First-principles data

Compound; Space group; Case; Functional; Remark; Result
BaTiO3; Amm2; +1.12% shear strain between [100] and [001]; PET-OMat-S+D3(BJ) (machine-learned potential); -; "strain-induced change in total energy 0.200 meV/atom; shearing stress (τ) 0.908 GPa"
Ag2ZnSiS4; I-4; +0.8% uniaxial strain along [110]; r2SCAN; -; "strain-induced change in total energy 0.252 meV/atom; uniaxial stress σ (positive in tension) 0.488 GPa"
RbMgAgTe2; I-4m2; -0.5% strain applied along the [001] axis; r2SCAN; -; "strain-induced change in total energy 0.076 meV/atom; uniaxial stress σ (positive in tension) -0.155 GPa"
Rb2ZnGeSe4; I-42m; -3% (100) biaxial strain; PBEsol; -; "strain-induced change in total energy 10.18 meV/atom; mean in-plane stress σ_∥ (positive = tensile) -2.075 GPa"
4H-germanium; -; +3.6% (11-20) biaxial strain; r2SCAN; -; "strain-induced change in total energy 28.35 meV/atom; mean in-plane stress σ_∥ (positive = tensile) 5.246 GPa"
B-tantala; C2/c; (001) plane strained biaxially by -1.5%, remaining dimensions unchanged; PBEsol; -; "strain-induced change in total energy 6.000 meV/atom; mean in-plane stress σ_∥ (positive = tensile) -5.499 GPa"
α-cristobalite GeO2; P41212; -1.5% biaxial strain in the (100) plane, other dimensions held; MACE-MPA-0 (machine-learned potential); -; "strain-induced change in total energy 1.115 meV/atom; mean in-plane stress σ_∥ (positive = tensile) -0.773 GPa"
YBi3O4Se2; Amm2; -0.5% (001) biaxial strain; PBEsol; -; "strain-induced change in total energy 0.601 meV/atom; mean in-plane stress σ_∥ (positive = tensile) -1.088 GPa"
L12 Ag3In; -; -0.5% strain applied along the [111] axis; WC; doubtful: the k-mesh, or the interpolation on it, may be too coarse; "strain-induced change in total energy 0.038 meV/atom; uniaxial stress σ (positive in tension) -0.326 GPa"
Pb2SnS2Te; P-3m1; +1.2% strain applied along the [0001] axis; PBEsol; -; "strain-induced change in total energy 0.541 meV/atom; uniaxial stress σ (positive in tension) 0.569 GPa"
Ti2Sn2Te3SSe4; P1; +3.6% shear strain between [010] and [001]; r2SCAN; -; "strain-induced change in total energy 1.402 meV/atom; shearing stress (τ) 0.376 GPa"
fcc gold; -; +3% strain applied along the [110] axis; r2SCAN; doubtful; strain-induced change in total energy 3.302 meV/atom